Calculated properties

We ran transition-state theory on RPBE//r²SCAN+rVV10 on the reaction GeH4(g) + Cl* → GeH3* + HCl(g) (exchange with a surface group; the two bonds swap partners) at a surface Si atom that is rebonded to a step on Cl-terminated Si(001)-(2×1) stepped surface whose SB step edges are rebonded (periodic surface cell, 4.73 nm²) (remark: not checked against measurements) and found that its log10 of the rate of crossing the barrier in s⁻¹ (from the gas at 1 Torr, per free site, 400 °C) is -14.5, its log10 of the rate of crossing the barrier in s⁻¹ (from the gas at 1 Torr, per free site, 600 °C) is -10.3, its log10 of the rate of crossing the barrier in s⁻¹ (from the gas at 1 Torr, per free site, 800 °C) is -7.7 and its log10 of the rate of crossing the barrier in s⁻¹ (from the gas at 1 Torr, per free site, 1000 °C) is -5.8.
When the reaction N-H* + WF6 → N-WF5* + HF (first ligand exchange) on AlN(10-10) with adsorbed NH2 (one per top Al) and H (one per top N) (periodic surface cell, 0.93 nm²) is calculated with transition-state theory on RPBE//r²SCAN+rVV10 (remark: r2SCAN+rVV10 missed its lab check on barriers; other bonds change too), the log10 of the rate of crossing the barrier in s⁻¹ (from the gas at 1 Torr, per free site, 200 °C) is -8.0, the log10 of the rate of crossing the barrier in s⁻¹ (from the gas at 1 Torr, per free site, 300 °C) is -6.5 and the log10 of the rate of crossing the barrier in s⁻¹ (from the gas at 1 Torr, per free site, 400 °C) is -5.4.
We ran transition-state theory on HSE06-D3(BJ)//r²SCAN+rVV10 with a ωB97M-V cluster correction on the etch step (*O)3Si(SH) + H2O(g) → (*O)3Si(OH) + H2S(g) (H2O replacing SH) on α-cristobalite SiO2(101) slab terminated by 4.9 single Si–OH groups per nm² of surface (supercell cross-section 1.63 nm²) (remark: r2SCAN+rVV10 missed its lab check on barriers; a higher saddle may lie on the way) and found that its log10 of the rate of crossing the barrier in s⁻¹ (from the gas at 1 Torr, per free site, 250 °C) is -5.1, its log10 of the rate of crossing the barrier in s⁻¹ (from the gas at 1 Torr, per free site, 600 °C) is -2.2, its log10 of the rate constant of crossing the barrier in s⁻¹ (from the adsorbed state, 25 °C) is -10.7, its log10 of the rate constant of crossing the barrier in s⁻¹ (from the adsorbed state, 250 °C) is -0.8 and its log10 of the rate constant of crossing the barrier in s⁻¹ (from the adsorbed state, 600 °C) is 4.5.
When the etch step (*N)2(*NH)Si(NH2) + HF(g) → (*N)(*NH)SiF(NH2) + *NH (HF breaking the Si-N back bond (to *N)) on NH2/NH-terminated β-Si3N4(0001) (6.0 and 6.0 nm⁻², respectively) (1.50 nm^2 surface supercell) is calculated with transition-state theory on ωB97M-V//r²SCAN+rVV10 (remark: r2SCAN+rVV10 missed its lab check on barriers; a higher saddle may lie on the way), the log10 of the rate of crossing the barrier in s⁻¹ (from the gas at 1 Torr, per free site, 250 °C) is -9.3, the log10 of the rate of crossing the barrier in s⁻¹ (from the gas at 1 Torr, per free site, 600 °C) is -4.6, the log10 of the rate constant of crossing the barrier in s⁻¹ (from the adsorbed state, 25 °C) is -18.7, the log10 of the rate constant of crossing the barrier in s⁻¹ (from the adsorbed state, 250 °C) is -5.4 and the log10 of the rate constant of crossing the barrier in s⁻¹ (from the adsorbed state, 600 °C) is 1.8.
We ran transition-state theory on RPBE//r²SCAN+rVV10 on the reaction SiH2Cl2(g) → SiHCl2* + H* (dissociative adsorption) at two bonded surface atoms (bare Ge and bare Ge) on Si(110) with H termination away from the reaction site (periodic surface cell, 1.25 nm²) (remark: r2SCAN+rVV10 missed its lab check on barriers) and found that its log10 of the rate of crossing the barrier in s⁻¹ (from the gas at 1 Torr, per free site, 400 °C) is -7.2, its log10 of the rate of crossing the barrier in s⁻¹ (from the gas at 1 Torr, per free site, 600 °C) is -5.2, its log10 of the rate of crossing the barrier in s⁻¹ (from the gas at 1 Torr, per free site, 800 °C) is -4.0 and its log10 of the rate of crossing the barrier in s⁻¹ (from the gas at 1 Torr, per free site, 1000 °C) is -3.1.
We ran transition-state theory on HSE06-D3(BJ)//r²SCAN+rVV10 on the etch step (*Ge)3GeF + H2O(g) → (*Ge)2GeF(OH) + *GeH (H2O breaking the Ge-Ge back bond) on Ge(111), with one H on each top Ge atom (1.25 nm² cell) (remark: r2SCAN+rVV10 missed its lab check on barriers) and found that its log10 of the rate of crossing the barrier in s⁻¹ (from the gas at 1 Torr, per free site, 25 °C) is -26.7, its log10 of the rate of crossing the barrier in s⁻¹ (from the gas at 1 Torr, per free site, 250 °C) is -14.3, its log10 of the rate of crossing the barrier in s⁻¹ (from the gas at 1 Torr, per free site, 600 °C) is -7.5, its log10 of the rate constant of crossing the barrier in s⁻¹ (from the adsorbed state, 25 °C) is -22.0, its log10 of the rate constant of crossing the barrier in s⁻¹ (from the adsorbed state, 250 °C) is -7.9 and its log10 of the rate constant of crossing the barrier in s⁻¹ (from the adsorbed state, 600 °C) is -0.5.
When the reaction PH3(g) → PH2* + H* (dissociative adsorption) at the two atoms of one dimer (bare As and bare As) on clean GaAs(001)-β2(2×4) (top-layer dimer, 2.55 nm² cell) is calculated with transition-state theory on RPBE//r²SCAN+rVV10 (remark: r2SCAN+rVV10 missed its lab check on barriers), the log10 of the rate of crossing the barrier in s⁻¹ (from the gas at 1 Torr, per free site, 400 °C) is -7.6, the log10 of the rate of crossing the barrier in s⁻¹ (from the gas at 1 Torr, per free site, 550 °C) is -5.8 and the log10 of the rate of crossing the barrier in s⁻¹ (from the gas at 1 Torr, per free site, 700 °C) is -4.4.
When the reaction AsH3(g) → AsH2* + H* (dissociative adsorption) at the two atoms of one dimer (bare Si and bare Si) on clean Si(001)-(2×1) with one subsurface C atom just below the reaction site (periodic surface cell, 2.36 nm²) is calculated with transition-state theory on RPBE//r²SCAN+rVV10 (remark: r2SCAN+rVV10 missed its lab check on barriers), the log10 of the rate of crossing the barrier in s⁻¹ (from the gas at 1 Torr, per free site, 400 °C) is 0.6, the log10 of the rate of crossing the barrier in s⁻¹ (from the gas at 1 Torr, per free site, 600 °C) is 1.1, the log10 of the rate of crossing the barrier in s⁻¹ (from the gas at 1 Torr, per free site, 800 °C) is 1.4, the log10 of the rate of crossing the barrier in s⁻¹ (from the gas at 1 Torr, per free site, 1000 °C) is 1.7 and the log10 of the rate constant of crossing the barrier in s⁻¹ (from the adsorbed state, 400 °C) is 9.7.
We ran transition-state theory on HSE06-D3(BJ)//r²SCAN+rVV10 on the ligand transfer F* + SiCl(CH3)3 → Cl* + SiF(CH3)3, which hands Cl to a top La atom (originally bonded to 9 F) on LaF3 (0001) (1.33 nm^2 surface supercell) (remark: r2SCAN+rVV10 missed its lab check on barriers) and found that its log10 of the rate of crossing the barrier in s⁻¹ (from the gas at 1 Torr, per free site, 150 °C) is -2.0, its log10 of the rate of crossing the barrier in s⁻¹ (from the gas at 1 Torr, per free site, 250 °C) is -1.8, its log10 of the rate of crossing the barrier in s⁻¹ (from the gas at 1 Torr, per free site, 350 °C) is -1.5, its log10 of the rate constant of crossing the barrier in s⁻¹ (from the adsorbed state, 150 °C) is 2.2, its log10 of the rate constant of crossing the barrier in s⁻¹ (from the adsorbed state, 250 °C) is 3.9 and its log10 of the rate constant of crossing the barrier in s⁻¹ (from the adsorbed state, 350 °C) is 5.0.